First-principles data

a-Ga-Zn-O (cation ratio Ga:Zn = 1:2), O atom (bonded to 1 Ga and 2 Zn; to 1 Ga and 3 Zn without the defect; 3.66 Å from the defect) at interstitial H (charge -1; as H on metal; nearest metals Zn at 1.7 Å, Zn at 1.7 Å, Zn at 2.6 Å, Ga at 2.7 Å and Zn at 2.7 Å) by LAK on r2SCAN geometries (remark: such values missed their lab check; a learned potential made the glass; usually not the lowest form at this charge) => oxygen-17 quadrupolar coupling C_Q 2.77 MHz
amorphous In-Ga-Zn oxide (In:Ga:Zn = 1:1:4), O atom (bonded to 2 In and 2 Zn; 2.64 Å from the defect) at interstitial H (charge -1; as H on metal; nearest metals Zn at 1.7 Å, In at 2.0 Å, Zn at 2.8 Å, In at 3.3 Å and Zn at 3.4 Å) by r2SCAN meta-GGA (remark: such values missed their lab check; a learned potential made the glass; usually not the lowest form at this charge) => oxygen-17 quadrupolar coupling C_Q -2.27 MHz, quadrupolar asymmetry parameter ηQ 0.52
amorphous multicomponent oxide with In, Ga and Zn cations in a mole ratio of 2:3:1, O atom (bonded to 2 Ga and 1 Zn at 1.83 to 1.97 Å), melt-quench model no. 8, without defects by HSE06 on r2SCAN geometries (remark: such values missed their lab check; a learned potential made the glass) => oxygen-17 quadrupolar coupling C_Q 5.55 MHz
amorphous In-Ga-Zn oxide (In:Ga:Zn = 3:2:1), O atom (bonded to 3 In; 2.95 Å from the defect) at interstitial H (charge -1; as H on metal; nearest metals Zn at 1.7 Å, In at 1.8 Å, In at 2.6 Å, In at 3.3 Å and Ga at 3.7 Å) by LAK on r2SCAN geometries (remark: such values missed their lab check; a learned potential made the glass; usually not the lowest form at this charge) => oxygen-17 quadrupolar coupling C_Q 3.95 MHz
a-In-Ga-O (cation ratio In:Ga = 3:1), O atom (bonded to 3 In and 1 Ga at 2.04 to 2.21 Å), melt-quench model no. 6, without defects by HSE06 on r2SCAN geometries (remark: such values missed their lab check; a learned potential made the glass) => oxygen-17 quadrupolar coupling C_Q 1.94 MHz
amorphous multicomponent oxide with In, Ga and Zn cations in a mole ratio of 3:1:1, O atom (bonded to 4 In; to 3 In without the defect; 3.74 Å from the defect) at an O vacancy with one H 3.4 Å away (charge -1; as H on metal; the missing O was bonded to 2 In, 1 Ga and 1 Zn; the metals nearest to the vacant site are In at 1.9 Å, In at 1.9 Å, In at 2.5 Å, Zn at 2.5 Å and Ga at 3.3 Å) by HSE06 on r2SCAN geometries (remark: such values missed their lab check; a learned potential made the glass; metals trap two of the electrons, and in HSE06 such forms are almost never as stable as charge +1) => oxygen-17 quadrupolar coupling C_Q -3.14 MHz
amorphous-phase Ga₂O₃, O atom (bonded to 3 Ga; 3.68 Å from the defect) at an O vacancy with one H 3.0 Å away (charge -1; as H on metal; the missing O was bonded to 3 Ga; the metals nearest to the vacant site are Ga at 1.0 Å, Ga at 1.8 Å, Ga at 2.5 Å, Ga at 3.0 Å and Ga at 3.2 Å) by r2SCAN meta-GGA (remark: such values missed their lab check; a learned potential made the glass; metals trap two of the electrons; includes a lasting rearrangement of the glass; the sign means little, as η is near 1) => oxygen-17 quadrupolar coupling C_Q 4.29 MHz, quadrupolar asymmetry parameter ηQ 0.98
amorphous multicomponent oxide with In, Ga and Zn cations in a mole ratio of 2:1:3, O atom (bonded to 1 In, 1 Ga and 2 Zn; 2.98 Å from the defect) at an O vacancy holding two H (charge 0; as two H on metals; the missing O was bonded to 3 In and 1 Zn; nearest metals In at 2.0 Å, In at 2.1 Å, Zn at 2.5 Å, In at 2.6 Å and Zn at 3.2 Å) by HSE06 on r2SCAN geometries (remark: such values missed their lab check; a learned potential made the glass) => oxygen-17 quadrupolar coupling C_Q 3.68 MHz
amorphous multicomponent oxide with In, Ga and Zn cations in a mole ratio of 1:1:2, O atom (bonded to 4 Zn; 2.64 Å from the defect) at an O vacancy (charge +2; the missing O was bonded to 4 Zn; nearest metals Zn at 1.9 Å, Zn at 2.2 Å, Zn at 2.4 Å, Zn at 2.7 Å and Zn at 2.9 Å) by HSE06 on r2SCAN geometries (remark: such values missed their lab check; a learned potential made the glass) => oxygen-17 quadrupolar coupling C_Q -1.73 MHz
amorphous In-Ga oxide (In:Ga = 2:1), O atom (bonded to 2 In and 1 Ga; 3.69 Å from the defect) at interstitial H (charge -1; as a hydroxyl; nearest metals In at 2.6 Å, In at 2.8 Å, In at 2.8 Å, In at 2.8 Å and Ga at 2.8 Å) by HSE06 on r2SCAN geometries (remark: such values missed their lab check; a learned potential made the glass; metals trap two of the electrons, and in HSE06 such forms are almost never as stable as charge +1; includes a lasting rearrangement of the glass) => oxygen-17 quadrupolar coupling C_Q 5.16 MHz
amorphous Ga-Zn oxide (Ga:Zn = 2:1), O atom (bonded to 1 Ga and 2 Zn; 3.27 Å from the defect) at interstitial H (charge -1; as H on metal; nearest metals Ga at 1.5 Å, Ga at 3.3 Å, Zn at 3.3 Å, Ga at 3.3 Å and Ga at 3.4 Å) by HSE06 on r2SCAN geometries (remark: such values missed their lab check; a learned potential made the glass; usually not the lowest form at this charge; includes a lasting rearrangement of the glass) => oxygen-17 quadrupolar coupling C_Q 4.95 MHz
amorphous multicomponent oxide with In, Ga and Zn cations in a mole ratio of 2:1:1, O atom (bonded to 2 In and 2 Zn at 1.99 to 2.23 Å), melt-quench model no. 8, without defects by HSE06 on r2SCAN geometries (remark: such values missed their lab check; a learned potential made the glass; the sign means little, as η is near 1) => oxygen-17 quadrupolar coupling C_Q -1.85 MHz
InGaZnO₄ (amorphous, low density, 5.53 g/cm³), O atom (bonded to 3 In and 1 Zn; 3.15 Å from the defect) at an O vacancy holding one H (charge -1; as H on metal; the missing O was bonded to 3 In and 1 Zn; nearest metals Zn at 2.1 Å, In at 2.3 Å, In at 2.5 Å, In at 2.5 Å and In at 2.8 Å) by LAK on r2SCAN geometries (remark: such values missed their lab check; a learned potential made the glass; it may ionize in a larger cell; metals trap two of the electrons, and in HSE06 such forms are almost never as stable as charge +1) => oxygen-17 quadrupolar coupling C_Q -2.24 MHz
amorphous-phase In₂O₃, O atom (bonded to 4 In at 2.13 to 2.27 Å), melt-quench model no. 7, without defects by r2SCAN meta-GGA (remark: such values missed their lab check; a learned potential made the glass) => oxygen-17 quadrupolar coupling C_Q 1.73 MHz, quadrupolar asymmetry parameter ηQ 0.07
amorphous In-Zn oxide (In:Zn = 2:1), O atom (bonded to 3 In and 1 Zn; 2.79 Å from the defect) at interstitial H (charge -1; as a hydroxyl; nearest metals Zn at 2.4 Å, In at 2.5 Å, Zn at 2.8 Å, Zn at 2.8 Å and Zn at 2.9 Å) by r2SCAN meta-GGA (remark: such values missed their lab check; a learned potential made the glass; it may ionize in a larger cell; metals trap two of the electrons, and in HSE06 such forms are almost never as stable as charge +1; includes a lasting rearrangement of the glass) => oxygen-17 quadrupolar coupling C_Q 2.66 MHz, quadrupolar asymmetry parameter ηQ 0.52
a-Ga-Zn-O (cation ratio Ga:Zn = 5:1), O atom (bonded to 2 Ga and 1 Zn at 1.82 to 1.92 Å), melt-quench model no. 5, without defects by HSE06 on r2SCAN geometries (remark: such values missed their lab check; a learned potential made the glass) => oxygen-17 quadrupolar coupling C_Q 5.90 MHz
a-In-Zn-O (cation ratio In:Zn = 1:2), O atom (bonded to 1 In and 3 Zn; 2.91 Å from the defect) at interstitial H (charge -1; as H on metal; nearest metals Zn at 1.8 Å, In at 1.9 Å, In at 2.3 Å, Zn at 2.8 Å and Zn at 3.2 Å) by r2SCAN meta-GGA (remark: such values missed their lab check; a learned potential made the glass; usually not the lowest form at this charge; includes a lasting rearrangement of the glass) => oxygen-17 quadrupolar coupling C_Q -1.40 MHz, quadrupolar asymmetry parameter ηQ 0.71
a-In-Zn-O (cation ratio In:Zn = 1:3), O atom (bonded to 1 In and 3 Zn; 3.51 Å from the defect) at an O vacancy (charge +2; the missing O was bonded to 4 Zn; nearest metals Zn at 1.9 Å, Zn at 2.1 Å, Zn at 2.4 Å, Zn at 2.9 Å and Zn at 2.9 Å) by LAK on r2SCAN geometries (remark: such values missed their lab check; a learned potential made the glass) => oxygen-17 quadrupolar coupling C_Q -2.29 MHz
a-Ga-Zn-O (cation ratio Ga:Zn = 1:5), O atom (bonded to 4 Zn; 2.86 Å from the defect) at an O vacancy with one H 2.3 Å away (charge -1; as H on metal; the missing O was bonded to 2 Ga and 1 Zn; the metals nearest to the vacant site are Ga at 1.6 Å, Ga at 1.8 Å, Zn at 2.5 Å, Zn at 2.9 Å and Zn at 3.3 Å) by LAK on r2SCAN geometries (remark: such values missed their lab check; a learned potential made the glass; metals trap two of the electrons, and in HSE06 such forms are almost never as stable as charge +1; the sign means little, as η is near 1) => oxygen-17 quadrupolar coupling C_Q 1.24 MHz
a-In-Ga-O (cation ratio In:Ga = 1:5), O atom (bonded to 3 Ga; 3.27 Å from the defect) at interstitial H (charge +1; as a hydroxyl; nearest metals Ga at 2.4 Å, Ga at 2.5 Å, In at 2.5 Å, Ga at 2.7 Å and Ga at 3.3 Å) by r2SCAN meta-GGA (remark: such values missed their lab check; a learned potential made the glass) => oxygen-17 quadrupolar coupling C_Q 5.88 MHz, quadrupolar asymmetry parameter ηQ 0.29
a-In-Zn-O (cation ratio In:Zn = 5:1), O atom (bonded to 3 In and 1 Zn at 2.04 to 2.49 Å), melt-quench model no. 7, without defects by HSE06 on r2SCAN geometries (remark: such values missed their lab check; a learned potential made the glass) => oxygen-17 quadrupolar coupling C_Q 3.42 MHz
amorphous multicomponent oxide with In, Ga and Zn cations in a mole ratio of 1:3:6, O atom (bonded to 1 Ga and 2 Zn; 3.60 Å from the defect) at an O vacancy (charge 0; the missing O was bonded to 1 Ga and 3 Zn; nearest metals Zn at 1.7 Å, Zn at 1.7 Å, Zn at 1.9 Å, Ga at 2.1 Å and Ga at 3.3 Å) by r2SCAN meta-GGA (remark: such values missed their lab check; a learned potential made the glass) => oxygen-17 quadrupolar coupling C_Q 4.53 MHz, quadrupolar asymmetry parameter ηQ 0.76
amorphous multicomponent oxide with In, Ga and Zn cations in a mole ratio of 1:2:1, O atom (bonded to 1 In and 2 Ga at 1.84 to 2.39 Å), melt-quench model no. 6, without defects by r2SCAN meta-GGA (remark: such values missed their lab check; a learned potential made the glass) => oxygen-17 quadrupolar coupling C_Q 5.38 MHz, quadrupolar asymmetry parameter ηQ 0.22
a-Ga-Zn-O (cation ratio Ga:Zn = 1:1), O atom (bonded to 1 Ga and 3 Zn; 2.57 Å from the defect) at an O vacancy (charge 0; the missing O was bonded to 2 Ga and 2 Zn; nearest metals Ga at 1.2 Å, Ga at 1.6 Å, Zn at 2.4 Å, Zn at 2.4 Å and Zn at 3.4 Å) by r2SCAN meta-GGA (remark: such values missed their lab check; a learned potential made the glass) => oxygen-17 quadrupolar coupling C_Q -3.07 MHz, quadrupolar asymmetry parameter ηQ 0.60
amorphous multicomponent oxide with In, Ga and Zn cations in a mole ratio of 10:1:1, O atom (bonded to 3 In; 2.70 Å from the defect) at an O vacancy (charge +2; the missing O was bonded to 4 In; nearest metals In at 2.3 Å, In at 2.5 Å, In at 2.5 Å, In at 3.1 Å and In at 3.6 Å) by HSE06 on r2SCAN geometries (remark: such values missed their lab check; a learned potential made the glass) => oxygen-17 quadrupolar coupling C_Q 5.33 MHz
a-In-Ga-O (cation ratio In:Ga = 1:2), O atom (bonded to 1 In and 2 Ga; 2.78 Å from the defect) at an O vacancy holding one H (charge +1; as H on metal; the missing O was bonded to 1 In and 3 Ga; nearest metals Ga at 1.9 Å, Ga at 1.9 Å, Ga at 2.4 Å, In at 2.7 Å and Ga at 3.2 Å) by HSE06 on r2SCAN geometries (remark: such values missed their lab check; a learned potential made the glass) => oxygen-17 quadrupolar coupling C_Q 4.28 MHz
amorphous multicomponent oxide with In, Ga and Zn cations in a mole ratio of 1:3:2, O atom (bonded to 3 Ga; 3.16 Å from the defect) at an O vacancy with one H 2.2 Å away (charge -1; as H on metal; the missing O was bonded to 3 Ga; the metals nearest to the vacant site are Ga at 1.6 Å, Ga at 1.6 Å, Ga at 2.5 Å, Ga at 3.2 Å and Ga at 3.3 Å) by HSE06 on r2SCAN geometries (remark: such values missed their lab check; a learned potential made the glass; metals trap two of the electrons, and in HSE06 such forms are almost never as stable as charge +1) => oxygen-17 quadrupolar coupling C_Q 4.76 MHz
a-In-Ga-O (cation ratio In:Ga = 1:1), O atom (bonded to 1 In and 2 Ga; 2.76 Å from the defect) at an O vacancy holding two H (charge 0; as two H on metals; the missing O was bonded to 3 In and 1 Ga; nearest metals In at 1.9 Å, In at 2.1 Å, Ga at 2.4 Å, In at 2.5 Å and In at 3.9 Å) by LAK on r2SCAN geometries (remark: such values missed their lab check; a learned potential made the glass) => oxygen-17 quadrupolar coupling C_Q 4.10 MHz
amorphous In-Ga-Zn oxide (In:Ga:Zn = 5:1:6), O atom (bonded to 2 In and 2 Zn; 3.41 Å from the defect) at an O vacancy (charge +2; the missing O was bonded to 1 In and 2 Zn; nearest metals In at 2.2 Å, Zn at 2.7 Å, Zn at 2.8 Å, Zn at 2.8 Å and Zn at 3.0 Å) by LAK on r2SCAN geometries (remark: such values missed their lab check; a learned potential made the glass; includes a lasting rearrangement of the glass) => oxygen-17 quadrupolar coupling C_Q -3.36 MHz
amorphous multicomponent oxide with In, Ga and Zn cations in a mole ratio of 1:4:1, O atom (bonded to 3 Ga; to 1 In and 2 Ga without the defect; 3.26 Å from the defect) at an O vacancy holding one H (charge -1; as H on metal; the missing O was bonded to 1 In, 1 Ga and 1 Zn; nearest metals Ga at 1.7 Å, In at 2.0 Å, Zn at 2.2 Å, Ga at 3.2 Å and Ga at 3.7 Å) by r2SCAN meta-GGA (remark: such values missed their lab check; a learned potential made the glass; metals trap two of the electrons, and in HSE06 such forms are almost never as stable as charge +1) => oxygen-17 quadrupolar coupling C_Q 6.34 MHz, quadrupolar asymmetry parameter ηQ 0.14
amorphous multicomponent oxide with In, Ga and Zn cations in a mole ratio of 4:1:1, O atom (bonded to 1 In and 2 Ga at 1.87 to 2.22 Å), melt-quench model no. 6, without defects by HSE06 on r2SCAN geometries (remark: such values missed their lab check; a learned potential made the glass) => oxygen-17 quadrupolar coupling C_Q 5.27 MHz